Calculated properties

| formula | symmetry | system | theory | remark | result |
|---|---|---|---|---|---|
| Ca2AuGe2 | C2/m | - | PET-MAD-S 1.6 (machine-learned potential) | without LO-TO splitting | highest Γ-point phonon frequency 220 cm^-1 |
| stannite Cu2CdSnS4 | I-42m | Nb substituting for Cd, 1 in 4 | WC | - | calculated E_LUMO − E_HOMO 0.000 eV |
| Ba3In2P4 | No. 15 | point defect As_P (site 1 of 2), on 1 of 16 sublattice sites | HSE06 | - | a 14.07 Å; length of lattice vector b 10.90 Å; c 7.122 Å; average nearest-neighbor distance at the 2-coordinate dopant site 2.708 Å; lattice volume change on a per-atom basis 0.447 % |
| Ca5MgS6 | No. 12 | point defect V_Ca^{×} (site 1 of 3), 36-atom supercell | DD-r²SCANH | doubtful: the moment doesn't fit the electron count, so bands are partly filled on this k-mesh | calculated maximum bandgap in the neighbourhood of the Fermi energy 3.526 eV; calculated E_LUMO − E_HOMO 0.000 eV; net magnetic moment of the simulation cell (spin only) 1.5 μ_B; max. atomic spin moment m_s 0.255 μ_B |
| Ag3Cu7 | No. 99 | (1 1 0) facet, 7.7 Å thick film | r2SCAN | doubtful | near-Fermi-level density of states (DOS, window half-width ≈ 0.2 eV) 0.327 states/eV per atom |
| Sc4Pd2CuGa | R-3m | Ge substituting for Ga, 1 in 4 | optB88-vdW | - | near-Fermi-level density of states (DOS, window half-width ≈ 0.4 eV) 0.750 states/eV per atom |
| Ca3NTe | No. 221 | point defect V_Ca^{×}, 40-atom supercell | r2SCAN | - | near-Fermi-level density of states (DOS, window half-width ≈ 0.4 eV) 0.303 states/eV per atom |
| Hg3STe2 | No. 44 | (1 0 0) facet, 4.5 Å thick film | vdW-DF-cx | - | electron affinity (EA) 4.02 eV |
| ZrPd2Au | I4/mmm | (100) surface, 6.0 Å film | HSE06 | - | calculated energy band gap 0.00 eV |
| ordered In0.375Ga0.25Al0.375N | No. 35 | point defect Ge_Ga (site 2 of 2), on 1 of 4 sublattice sites | HSE06 | - | calculated maximum bandgap in the neighbourhood of the Fermi energy 1.901 eV; calculated E_LUMO − E_HOMO 0.000 eV |
| SrMgZnGa2 | No. 119 | (1 0 0) facet, 6.5 Å thick film | r²SCAN+D3(BJ)-ATM | - | near-Fermi-level density of states (DOS, window half-width ≈ 0.2 eV) 0.579 states/eV per atom |
| Rb2MgFeH6 | No. 164 | (11-20) facet, 9.0 Å thick film | HSE06 | - | calculated energy band gap 2.04 eV |